Calculated properties

## Al3GaMg4Se6Te4 (space group #8)
BEEF-vdW results
E_f: -0.75 eV/atom

## AgRhTe4 (space group #10), neutral missing tellurium atom (4-fold site), 24-atom simulation cell, with respect to the elemental phases
DFT (LDA) results
remark: doubtful: it includes the strain energy of another functional's geometry
formation energy: 2.27 eV

## NbP2Si2Ta (space group #99), carbon substituting for phosphorus (next to 4 Nb, 4 P and 1 Ta), 1 out of 16
DFT (r2SCAN) results
energy of substitution: 3.19 eV

## Mg4AlGa3S10 (space group Cm)
revTPSS results
remark: doubtful: it includes the strain energy of another functional's geometry
E_f: -1.13 eV/atom

## Ag2GeMgO4 (space group #82)
MACE-MPA-0 (machine-learned potential) results
E_f: -1.47 eV/atom

## PdZn7 (space group #225)
DFT-PBEsol results
density of states within about 0.4 eV of the Fermi energy: 0.256 states/eV per atom

## MgNb2O8Zr (space group #5), neutral antisite magnesium on the niobium sublattice (site 1 of 2), 24-atom simulation cell
PBEsol+SOC results
M_tot per cell: 2.998 Bohr magnetons
maximum local spin moment: 0.565 Bohr magnetons
maximum absolute local orbital moment: 0.003 Bohr magnetons

## Ruddlesden-Popper dibarium stannate, rhodium substituting for tin, 1 out of 5
hybrid DFT (HSE06) results
remark: doubtful
computed widest band gap in the vicinity of the Fermi level: 1.832 eV

## HgMg3Se3Te (space group #160)
PBEsol+D3 results
average electron effective mass: 0.14 m₀

## Cd2Hg3S2Te3 (space group #160)
SevenNet-0 (machine-learned potential) results
elastic constant C44: 8.04 GPa
Voigt-Reuss-Hill Poisson ratio ν_VRH: 0.385
speed of sound (longitudinal, polycrystalline): 2.709 km s⁻¹
polycrystalline shear wave velocity: 1.171 km s⁻¹
elastic Debye temperature θD: 123.5 K

## Cs2Rb2OAt2 (space group I4/mmm), (100) surface, 11.3 Å film
DFT (r2SCAN) results
surface energy per unit area: 0.17 J/m²

## HfN5VZr3 (space group #107), neutral missing nitrogen atom (next to 4 V and 2 Zr), 50-atom simulation cell
PBEsol+DMFT results
remark: not the ground state
maximum PM-phase persistent d-shell moment: 2.344 Bohr magnetons
highest instantaneous on-site magnetic moment of the d electrons: 2.646 Bohr magnetons